Computed values

compound  symmetry  case  method  remark  result
monoclinic ordered In₀.₁₂₅Al₀.₈₇₅N  Cm, monoclinic  Na_Al center, ordered alloy, Wyckoff position 2a, coordinated by 4 N at an average distance of 1.91 Å  DD-RSH-CAM  this charge state isn't settled  shortest Na–N bond length, q = +4 2.18 Å; off-centre displacement of the Na atom at charge +4 0.37 Å; shortest Na–N bond length, q = +1 2.25 Å; off-centre displacement of the Na atom at charge +1 0.08 Å; shortest Na–N bond length, q = -1 2.21 Å; off-centre displacement of the Na atom at charge -1 0.02 Å
rutile tin dioxide  -  migration of the B interstitial, path: the lowest for long-range travel along one line, charge +3  HSE06  not checked against measurements  migration energy barrier 1.01 eV; activation volume for migration (positive when the barrier increases with pressure) 1.6 Å³; slope of migration energy vs. tensile biaxial strain in the (001) plane -77 meV/%; min. dE_m/dε over orientations (uniaxial stress ∥ [100], tensile ε > 0) -54 meV/%; upper limit over orientations of the slope of hopping barrier versus tensile strain, uniaxial loading along [100] 22 meV/%